AgSe2NbO7 in Cmcm, Ga substituting for Se, 1 in 8; PET-OMat-S+D3(BJ) (machine-learned potential); ΔE_sub -0.93 eV
A15 V3As in Pm-3n, W substituting for V, 1 in 24; PET-OMat-S (machine-learned potential); ΔE_sub 0.80 eV
ordered Hf₀.₂₅Zr₀.₅Ti₀.₂₅O₂ in C2/m, F incorporated on the O sublattice (F_O) (next to 1 Hf and 2 Zr), 1-in-24 replacement; r2SCAN (remark: doubtful); ΔE_sub 0.46 eV
D0c AlPt₃, W incorporated on the Pt sublattice (W_Pt) (site 1 of 2), 1-in-24 replacement; r2SCAN+SOC; ΔE_sub 1.18 eV
GeO₄Ti in Pmc2₁, Se incorporated on the O sublattice (Se_O) (next to 2 Ge and 1 Ti), 1-in-16 replacement; PBEsol; ΔE_sub 3.08 eV
FePt₂Ta in P4/mmm, Zn incorporated on the Fe sublattice (Zn_Fe), 1-in-8 replacement; PET-OMat-S (machine-learned potential); ΔE_sub 0.44 eV
Na2TlInS4 in P2/m, Zn substituting for Tl, 1 in 4; SG4; ΔE_sub 0.15 eV
K₂O₄Zn₃ in C2/c, F incorporated on the O sublattice (F_O) (site 1 of 2), 1-in-16 replacement; r2SCAN+D3(BJ)-ATM (remark: doubtful: it includes the strain energy of another functional's geometry); ΔE_sub 0.21 eV
Pb4SnS2Se3 in R3m, Cl substituting for Se (site 3 of 3), 1 in 12; PBEsol; ΔE_sub -0.30 eV
Co₄Ni₃Pd₃ in Cm, Fe incorporated on the Ni sublattice (Fe_Ni) (next to 5 Co, 4 Ni and 3 Pd), 1-in-9 replacement; r2SCAN+rVV10 (remark: doubtful: it includes the strain energy of another functional's geometry); ΔE_sub -0.35 eV
PTa in I4₁md, Bi incorporated on the P sublattice (Bi_P), 1-in-18 replacement; rMS-RPBEl (remark: doubtful: it includes the strain energy of another functional's geometry); ΔE_sub 4.24 eV
AgBa₂ in P31m, Pd incorporated on the Ag sublattice (Pd_Ag) (site 1 of 2), 1-in-9 replacement; r2SCAN+SOC (remark: doubtful: it includes the strain energy of another functional's geometry); ΔE_sub -0.80 eV
GeTaTi in P31m, Zr incorporated on the Ti sublattice (Zr_Ti), 1-in-9 replacement; PET-MAD-S 1.6 (machine-learned potential); ΔE_sub 0.65 eV
Al₄CaIrSi₂ in P4/mmm, In incorporated on the Si sublattice (In_Si), 1-in-8 replacement; PET-OMat-S (machine-learned potential); ΔE_sub 0.92 eV
Ba2CuZnO4 in P4/mmm, B substituting for Zn, 1 in 4; PBEsol; ΔE_sub -2.17 eV
Nb2MoVS8 in P-6m2, Br substituting for S (site 2 of 4), 1 in 24; r2SCAN+D3(BJ); ΔE_sub 0.98 eV
Cd3Zn2SeTe4 in F222, P substituting for Te (next to 2 Cd and 2 Zn), 1 in 12; HSE06 (remark: doubtful: it includes the strain energy of another functional's geometry); ΔE_sub 1.92 eV
SnGe2SiSe8 in P2, Al substituting for Ge (site 2 of 2), 1 in 8; r2SCAN; ΔE_sub -0.63 eV
AgBa₃S₆U in R3̄c, Ta incorporated on the U sublattice (Ta_U), 1-in-4 replacement; r2SCAN; ΔE_sub 2.12 eV
In₆NP₅ in Pmm2, Fe incorporated on the In sublattice (Fe_In) (site 4 of 4), 1-in-12 replacement; r2SCAN; ΔE_sub 1.16 eV
D03 Fe₃Ge, Au incorporated on the Fe sublattice (Au_Fe) (next to 8 Fe), 1-in-24 replacement; N12 (remark: doubtful: it includes the strain energy of another functional's geometry); ΔE_sub 1.72 eV
L12 Ni₃Sn, Na incorporated on the Sn sublattice (Na_Sn), 1-in-8 replacement; PBEsol; ΔE_sub 3.26 eV
Ba2InReO6 in Fm-3m, Hg substituting for In, 1 in 4; MACE-MPA-0 (machine-learned potential) (remark: doubtful); ΔE_sub 2.22 eV
ordered SnS₁.₅Se₀.₂₅Te₀.₂₅ in P3m1, Ta incorporated on the Sn sublattice (Ta_Sn) (site 4 of 4), 1-in-16 replacement; r2SCAN+D3(BJ)-ATM; ΔE_sub -1.49 eV